First-principles data

An O atom (bonded to 2 Ga and 2 Zn; to 1 In, 1 Ga and 2 Zn without the defect; 2.13 Å from the defect) at an O vacancy (charge +2; the missing O was bonded to 2 Ga and 1 Zn; nearest metals Zn at 1.6 Å, Ga at 2.3 Å, Ga at 2.3 Å, Ga at 2.6 Å and Ga at 3.2 Å) in a-InGaZnO4 was studied in HSE06 on r2SCAN geometries (remark: such values missed their lab check; a learned potential made the glass; the sign means little, as η is near 1), where its C_Q(¹⁷O) equals -2.54 MHz. Within r²SCAN, an O atom (bonded to 2 In, 1 Ga and 1 Zn; 3.24 Å from the defect) at an O vacancy (charge +2; the missing O was bonded to 2 In and 1 Ga; nearest metals In at 2.2 Å, Ga at 2.5 Å, Zn at 3.2 Å, Zn at 3.3 Å and In at 3.3 Å) in amorphous 5:1:6 indium-gallium-zinc oxide (remark: such values missed their lab check; a learned potential made the glass; includes a lasting rearrangement of the glass) is found to have a C_Q(¹⁷O) of 3.95 MHz and an EFG asymmetry parameter η of 0.63. An O atom (bonded to 2 In and 1 Ga; 3.19 Å from the defect) at an O vacancy holding two H (charge 0; as two H on metals; the missing O was bonded to 2 In and 2 Ga; nearest metals Ga at 1.7 Å, Ga at 2.2 Å, In at 2.4 Å, In at 2.4 Å and Zn at 3.6 Å) in amorphous 4:2:3 indium-gallium-zinc oxide was studied in LAK on r2SCAN geometries (remark: such values missed their lab check; a learned potential made the glass), where its C_Q(¹⁷O) equals 4.78 MHz. Within LAK on r2SCAN geometries, an O atom (bonded to 4 In; 2.79 Å from the defect) at an O vacancy holding two H (charge 0; as two H on metals; the missing O was bonded to 4 In; nearest metals In at 2.1 Å, In at 2.4 Å, In at 2.7 Å, In at 2.8 Å and In at 3.5 Å) in a-In2O3 (remark: such values missed their lab check; a learned potential made the glass; includes a lasting rearrangement of the glass; the sign means little, as η is near 1) is found to have a C_Q(¹⁷O) of -2.43 MHz. Within HSE06 on r2SCAN geometries, an O atom (neighbours Ga at 1.91 Å (which has 4 O), Ga at 1.98 Å (5 O), In at 2.27 Å (6 O), In at 2.40 Å (3 O); 2.51 Å from the defect) at an O vacancy holding one H (charge -1; as H on metal; the missing O was bonded to 2 In and 1 Ga; nearest metals In at 1.4 Å, In at 1.9 Å, Ga at 2.2 Å, In at 3.4 Å and In at 3.4 Å) in amorphous In-Ga-O with In:Ga = 2:1 (remark: such values missed their lab check; a learned potential made the glass; metals trap two of the electrons, and in HSE06 such forms are almost never as stable as charge +1) is found to have a C_Q(¹⁷O) of -4.57 MHz and an EFG asymmetry parameter η of 0.58. An O atom (bonded to 3 Ga; 3.09 Å from the defect) at interstitial H (charge -1; as a hydroxyl; nearest metals Ga at 2.6 Å, Ga at 2.6 Å, Ga at 2.7 Å, Ga at 2.8 Å and Ga at 2.8 Å) in amorphous In-Ga oxide (In:Ga = 1:5) was studied in HSE06 on r2SCAN geometries (remark: such values missed their lab check; a learned potential made the glass; metals trap two of the electrons, and in HSE06 such forms are almost never as stable as charge +1; includes a lasting rearrangement of the glass), where its C_Q(¹⁷O) equals -4.08 MHz. An O atom (bonded to 1 In and 3 Zn; to 1 In and 4 Zn without the defect; 2.72 Å from the defect) at an O vacancy holding two H (charge 0; as two H on metals; the missing O was bonded to 2 In, 1 Ga and 1 Zn; nearest metals In at 2.1 Å, In at 2.1 Å, Ga at 2.3 Å, Zn at 2.8 Å and Ga at 3.3 Å) in amorphous 3:1:2 indium-gallium-zinc oxide was studied in HSE06 on r2SCAN geometries (remark: such values missed their lab check; a learned potential made the glass; includes a lasting rearrangement of the glass; the sign means little, as η is near 1), where its C_Q(¹⁷O) equals -2.58 MHz. Within r²SCAN, an O atom (bonded to 3 Ga at 1.84 to 2.07 Å) in amorphous 2:2:1 indium-gallium-zinc oxide (defect-free, quenched sample 7) (remark: such values missed their lab check; a learned potential made the glass) is found to have a C_Q(¹⁷O) of 3.25 MHz and an EFG asymmetry parameter η of 0.47. Within HSE06 on r2SCAN geometries, an O atom (bonded to 2 In, 1 Ga and 1 Zn; 2.72 Å from the defect) at an O vacancy (charge 0; the missing O was bonded to 1 In, 1 Ga and 1 Zn; nearest metals Ga at 1.4 Å, In at 1.8 Å, Zn at 2.5 Å, In at 3.5 Å and In at 3.5 Å) in amorphous In-Ga-Zn oxide (In:Ga:Zn = 1:1:4) (remark: such values missed their lab check; a learned potential made the glass) is found to have a C_Q(¹⁷O) of 2.55 MHz. Within HSE06 on r2SCAN geometries, an O atom (bonded to 1 In, 1 Ga and 1 Zn; 3.59 Å from the defect) at an O vacancy holding two H (charge +2; as one H on metal and a hydroxyl; the missing O was bonded to 4 In; nearest metals In at 2.0 Å, In at 2.3 Å, In at 2.4 Å, In at 2.7 Å and In at 3.6 Å) in amorphous In-Ga-Zn oxide (In:Ga:Zn = 2:1:1) (remark: such values missed their lab check; a learned potential made the glass) is found to have a C_Q(¹⁷O) of 5.72 MHz. Within LAK on r2SCAN geometries, an O atom (bonded to 3 In and 1 Zn; 3.57 Å from the defect) at interstitial H (charge +1; as a hydroxyl; nearest metals In at 2.7 Å, Ga at 2.7 Å, In at 2.7 Å, In at 2.8 Å and In at 2.9 Å) in amorphous 4:1:1 indium-gallium-zinc oxide (remark: such values missed their lab check; a learned potential made the glass) is found to have a C_Q(¹⁷O) of -1.57 MHz. Within HSE06 on r2SCAN geometries, an O atom (bonded to 1 In and 2 Ga; 2.71 Å from the defect) at an O vacancy holding one H (charge -1; as H on metal; the missing O was bonded to 1 In and 2 Ga; nearest metals Ga at 1.8 Å, Ga at 1.8 Å, In at 2.1 Å, Ga at 3.6 Å and Ga at 3.6 Å) in amorphous 2:3:1 indium-gallium-zinc oxide (remark: such values missed their lab check; a learned potential made the glass; it may ionize in a larger cell; metals trap two of the electrons, and in HSE06 such forms are almost never as stable as charge +1) is found to have a C_Q(¹⁷O) of 6.00 MHz. An O atom (bonded to 1 In and 2 Ga; 3.92 Å from the defect) at an O vacancy holding one H (charge -1; as H on metal; the missing O was bonded to 2 In and 1 Zn; nearest metals In at 1.6 Å, In at 2.1 Å, In at 2.2 Å, Zn at 2.6 Å and Zn at 3.1 Å) in amorphous 3:1:1 indium-gallium-zinc oxide was studied in LAK on r2SCAN geometries (remark: such values missed their lab check; a learned potential made the glass; it may ionize in a larger cell; metals trap two of the electrons, and in HSE06 such forms are almost never as stable as charge +1), where its C_Q(¹⁷O) equals 3.04 MHz. An O atom (bonded to 1 Ga and 2 Zn at 1.81 to 1.88 Å) in amorphous Ga-Zn-O with Ga:Zn = 1:2 (defect-free, quenched sample 1) was studied in HSE06 on r2SCAN geometries (remark: such values missed their lab check; a learned potential made the glass), where its C_Q(¹⁷O) equals 4.59 MHz. Within r2SCAN with semicore states, an O atom (bonded to 1 In, 1 Ga and 1 Zn at 1.79 to 2.15 Å) in amorphous 1:2:1 indium-gallium-zinc oxide (defect-free, quenched sample 4) (remark: such values missed their lab check; a learned potential made the glass) is found to have a C_Q(¹⁷O) of 5.59 MHz. Within r²SCAN, an O atom (bonded to 3 Ga at 1.85 to 1.88 Å) in amorphous Ga2O3 (defect-free, quenched sample 2) (remark: such values missed their lab check; a learned potential made the glass) is found to have a C_Q(¹⁷O) of 5.57 MHz and an EFG asymmetry parameter η of 0.14. Within r²SCAN, an O atom (bonded to 2 In and 1 Zn at 1.94 to 2.10 Å) in amorphous 5:1:3 indium-gallium-zinc oxide (defect-free, quenched sample 4) (remark: such values missed their lab check; a learned potential made the glass) is found to have a C_Q(¹⁷O) of 4.03 MHz and an EFG asymmetry parameter η of 0.42. An O atom (bonded to 1 In, 1 Ga and 1 Zn; 3.28 Å from the defect) at an O vacancy holding two H (charge +2; as one H on metal and a hydroxyl; the missing O was bonded to 2 Ga and 1 Zn; nearest metals Ga at 1.9 Å, Ga at 2.0 Å, Zn at 2.9 Å, Ga at 3.3 Å and Ga at 3.3 Å) in amorphous 1:3:2 indium-gallium-zinc oxide was studied in HSE06 on r2SCAN geometries (remark: such values missed their lab check; a learned potential made the glass), where its C_Q(¹⁷O) equals 5.09 MHz. Within HSE06 on r2SCAN geometries, an O atom (bonded to 3 In; 3.89 Å from the defect) at interstitial H (charge +1; as a hydroxyl; nearest metals In at 2.4 Å, In at 2.6 Å, Ga at 2.6 Å, Ga at 2.6 Å and Zn at 2.7 Å) in amorphous In-Ga-Zn oxide (In:Ga:Zn = 3:2:1) (remark: such values missed their lab check; a learned potential made the glass) is found to have a C_Q(¹⁷O) of 4.98 MHz. An O atom (bonded to 4 In; 2.91 Å from the defect) at interstitial H (charge -1; as a hydroxyl; nearest metals In at 2.6 Å, In at 2.6 Å, In at 2.6 Å, In at 2.8 Å and In at 3.1 Å) in amorphous In-Ga-O with In:Ga = 3:1 was studied in HSE06 on r2SCAN geometries (remark: such values missed their lab check; a learned potential made the glass; it may ionize in a larger cell; metals trap two of the electrons, and in HSE06 such forms are almost never as stable as charge +1; includes a lasting rearrangement of the glass), where its C_Q(¹⁷O) equals 2.65 MHz. Within HSE06 on r2SCAN geometries, an O atom (bonded to 2 Ga and 1 Zn; 3.92 Å from the defect) at interstitial H (charge +1; as a hydroxyl; nearest metals Zn at 2.2 Å, Zn at 2.4 Å, Zn at 2.5 Å, Ga at 2.7 Å and Zn at 2.9 Å) in amorphous Ga-Zn-O with Ga:Zn = 2:1 (remark: such values missed their lab check; a learned potential made the glass) is found to have a C_Q(¹⁷O) of 5.10 MHz. An O atom (bonded to 2 In, 1 Ga and 1 Zn; to 2 In and 1 Ga without the defect; 3.85 Å from the defect) at interstitial H (charge +1; as a hydroxyl; nearest metals Zn at 2.3 Å, Ga at 2.4 Å, Ga at 2.7 Å, Zn at 2.9 Å and Zn at 3.1 Å) in amorphous 1:1:2 indium-gallium-zinc oxide was studied in LAK on r2SCAN geometries (remark: such values missed their lab check; a learned potential made the glass; includes a lasting rearrangement of the glass), where its C_Q(¹⁷O) equals 2.32 MHz. An O atom (bonded to 2 In, 1 Ga and 1 Zn at 1.89 to 2.48 Å) in amorphous 1:3:6 indium-gallium-zinc oxide (defect-free, quenched sample 4) was studied in HSE06 on r2SCAN geometries (remark: such values missed their lab check; a learned potential made the glass), where its C_Q(¹⁷O) equals -2.40 MHz.